polar o-Hf0.5Zr0.5O2 co-doped on the cation sublattice with Sr (6.25%) and Nb (12.5%), stress-free, one quasi-random Hf13Zr13Nb4Sr2O64 cell, single domain, axis 1 the long one and 3 along the polarization as counted from fluorite by HSE06 (remark: not checked against measurements) -> elastic constant C44 78 GPa, elastic constant C55 59 GPa, elastic constant C66 98 GPa
orthorhombic HfO2 (Pca21, No. 29) with 6.25% of its cations replaced by La, one (001) cation plane being filled before the adjacent one is started, and 1.56% of its O sites left vacant to balance the charge, stress-free, Hf30La2O63 cell, single domain, axis 1 the long one and 3 along the polarization as counted from fluorite by r2SCAN (remark: not checked against measurements) -> elastic constant C44 89 GPa, elastic constant C55 84 GPa, elastic constant C66 120 GPa
Hf0.5Zr0.5O2 in the polar orthorhombic (Pca2₁) phase with anion-site N (3.12%) and compensating vacancies on 1.56% of the O sites, (111) film at +2% biaxial strain, one quasi-random Hf16Zr16O61N2 cell, single domain, axis 1 the long one and 3 along the polarization as counted from fluorite by PBEsol (remark: not checked against measurements) -> elastic constant C44 76 GPa, elastic constant C55 65 GPa, elastic constant C66 101 GPa
polar o-ZrO2 co-doped on the cation sublattice with Al (3.12%) and V (3.12%), stress-free, one quasi-random Zr30AlVO64 cell, single domain, axis 1 the long one and 3 along the polarization as counted from fluorite by PBEsol (remark: not checked against measurements) -> elastic constant C44 70 GPa, elastic constant C55 68 GPa, elastic constant C66 100 GPa
polar orthorhombic (Pca21) HfO2 with C on 1.56% of the anion sites and compensating vacancies on 1.56% of the O sites, stress-free, Hf32CO62 cell, single domain, axis 1 the long one and 3 along the polarization as counted from fluorite by r2SCAN+rVV10 (remark: not checked against measurements) -> elastic constant C44 91 GPa, elastic constant C55 88 GPa, elastic constant C66 124 GPa
Pca2₁ ZrO2 with 18.8% Ho on cation sites, compensated by vacancies on 4.69% of O sites, stress-free, one quasi-random Zr26Ho6O61 cell, single domain, axis 1 the long one and 3 along the polarization as counted from fluorite by HSE06 (remark: not checked against measurements; the polar phase is strongly distorted; a more distorted form of the stress-free polar phase is lower) -> elastic constant C44 66 GPa, elastic constant C55 53 GPa, elastic constant C66 74 GPa
polar orthorhombic (Pca21) HfO2 with Ba on 3.12% of the cation sites and Mo on 3.12% of the cation sites, stress-free, one quasi-random Hf30BaMoO64 cell, single domain, axis 1 the long one and 3 along the polarization as counted from fluorite by HSE06 (remark: not checked against measurements) -> elastic constant C44 88 GPa, elastic constant C55 59 GPa, elastic constant C66 114 GPa
Pca2₁ Hf0.75Zr0.25O2 with 12.5% Gd on cation sites, compensated by vacancies on 3.12% of O sites, stress-free, one quasi-random Hf21Zr7Gd4O62 cell, single domain, axis 1 the long one and 3 along the polarization as counted from fluorite by r2SCAN (remark: not checked against measurements) -> elastic constant C44 77 GPa, elastic constant C55 60 GPa, elastic constant C66 100 GPa
polar o-HfO2 co-doped on the cation sublattice with La (6.25%) and V (6.25%), stress-free, one quasi-random Hf28La2V2O64 cell, single domain, axis 1 the long one and 3 along the polarization as counted from fluorite by PBEsol (remark: not checked against measurements) -> elastic constant C44 71 GPa, elastic constant C55 59 GPa, elastic constant C66 84 GPa
Pca2₁ Hf0.75Zr0.25O2 with 12.5% Sc on cation sites, compensated by vacancies on 3.12% of O sites, stress-free, one quasi-random Hf21Zr7Sc4O62 cell, single domain, axis 1 the long one and 3 along the polarization as counted from fluorite by HSE06 (remark: not checked against measurements) -> elastic constant C44 75 GPa, elastic constant C55 56 GPa, elastic constant C66 93 GPa
polar orthorhombic (Pca21) Hf0.5Zr0.5O2 with Y on 3.12% of the cation sites and P on 3.12% of the cation sites, stress-free, one quasi-random Hf15Zr15YPO64 cell, single domain, axis 1 the long one and 3 along the polarization as counted from fluorite by r2SCAN (remark: not checked against measurements) -> elastic constant C44 84 GPa, elastic constant C55 74 GPa, elastic constant C66 112 GPa
polar orthorhombic (Pca21) Hf0.5Zr0.5O2 with C on 3.12% of the anion sites and compensating vacancies on 3.12% of the O sites, stress-free, one quasi-random Hf16Zr16C2O60 cell, single domain, axis 1 the long one and 3 along the polarization as counted from fluorite by PBEsol (remark: not checked against measurements) -> elastic constant C44 72 GPa, elastic constant C55 74 GPa, elastic constant C66 104 GPa
polar orthorhombic (Pca21) Hf0.5Zr0.5O2 with Ge on 3.12% of the cation sites and Ce on 3.12% of the cation sites, stress-free, one quasi-random Hf15Zr15GeCeO64 cell, single domain, axis 1 the long one and 3 along the polarization as counted from fluorite by r2SCAN (remark: not checked against measurements) -> elastic constant C44 85 GPa, elastic constant C55 77 GPa, elastic constant C66 115 GPa
polar o-Hf0.5Zr0.5O2 co-doped on the cation sublattice with Sr (6.25%) and Ta (12.5%), stress-free, one quasi-random Hf13Zr13Ta4Sr2O64 cell, single domain, axis 1 the long one and 3 along the polarization as counted from fluorite by r2SCAN+rVV10 (remark: not checked against measurements) -> elastic constant C44 82 GPa, elastic constant C55 76 GPa, elastic constant C66 110 GPa
polar o-HfO2 co-doped on the cation sublattice with Y (3.12%) and P (3.12%), stress-free, one quasi-random Hf30YPO64 cell, single domain, axis 1 the long one and 3 along the polarization as counted from fluorite by r2SCAN (remark: not checked against measurements) -> elastic constant C44 89 GPa, elastic constant C55 77 GPa, elastic constant C66 118 GPa